First-principles data

## m-ZrO2 (-111) slab in vacuum (P21/c, 6 cation layers), bare, Al_Zr (1) and F_O (1) per 44 Å² cell, both in the outermost cation layer
r2SCAN+rVV10 results
remark: not checked against measurements
mean change on doping in the bond vectors of cation layer 1 (counted from the face near the dopants): 0.37 Å
mean change on doping in the bond vectors of cation layer 2 (counted from the face near the dopants): 0.18 Å
mean change on doping in the bond vectors of cation layer 3 (counted from the face near the dopants): 0.07 Å
mean change on doping in the bond vectors of cation layer 4 (counted from the face near the dopants): 0.04 Å
mean change on doping in the bond vectors of cation layer 5 (counted from the face near the dopants): 0.02 Å
mean change on doping in the bond vectors of cation layer 6 (counted from the face near the dopants): 0.01 Å

## m-ZrO2 (-111) slab in vacuum (P21/c, 6 cation layers), bare film, 1 Zr replaced by Ce per 44 Å², dopants one cation layer below the surface
r2SCAN+rVV10 results
remark: not checked against measurements
mean change on doping in the bond vectors of cation layer 1 (counted from the face near the dopants): 0.05 Å
mean change on doping in the bond vectors of cation layer 2 (counted from the face near the dopants): 0.11 Å
mean change on doping in the bond vectors of cation layer 3 (counted from the face near the dopants): 0.03 Å
mean change on doping in the bond vectors of cation layer 4 (counted from the face near the dopants): 0.01 Å
mean change on doping in the bond vectors of cation layer 5 (counted from the face near the dopants): 0.01 Å
mean change on doping in the bond vectors of cation layer 6 (counted from the face near the dopants): 0.00 Å